First-principles data

Task: estimate the r2SCAN+D4+SOC result for In2Ga2AsBi3 in Pmm2.
Answer: density of states within about 0.2 eV of the Fermi level 0.104 states/eV per atom

Task: estimate the DFT (LDA) result for the Pt-Cu-Li compound Pt2CuLi in Fm-3m, cubic.
Answer: density of states within about 0.2 eV of the Fermi level 0.731 states/eV per atom and mean Fermi velocity 3.872 10⁵ m/s

Task: estimate the DFT (LDA) result for tantalum nickel silicide (TaNiSi) in F-43m, cubic (-2% biaxial strain in the (001) plane).
Answer: density of states within about 0.2 eV of the Fermi level 0.711 states/eV per atom, mean Fermi velocity 3.942 10⁵ m/s, energy relative to the unstrained cell 12.01 meV/atom and mean in-plane stress, positive in tension -6.812 GPa

Task: estimate the DFT (r2SCAN) result for titanium zirconium tantalum silicide (TiZrTa2Si2) in I4mm, tetragonal.
Answer: density of states within about 0.2 eV of the Fermi level 0.462 states/eV per atom

Task: estimate the rev-vdW-DF2 result for the Rh-Ag-Cu compound RhAgCu4 in P4/mmm, tetragonal.
Answer: density of states within about 0.2 eV of the Fermi level 0.686 states/eV per atom

Task: estimate the vdW-DF-cx result for tungsten vanadium silicide (W2VSi2) in P4/mbm, tetragonal.
Answer: density of states within about 0.2 eV of the Fermi level 0.796 states/eV per atom

Task: estimate the optB88-vdW result for the Ta-Pd compound TaPd5 in Cmmm, orthorhombic (+2.4% biaxial strain in the (010) plane).
Answer: density of states within about 0.2 eV of the Fermi level 0.541 states/eV per atom

Task: estimate the DFT (LDA) result for the Hf-Mo-Ir compound Hf3MoIr2 in Cmmm, orthorhombic.
Answer: density of states within about 0.2 eV of the Fermi level 0.438 states/eV per atom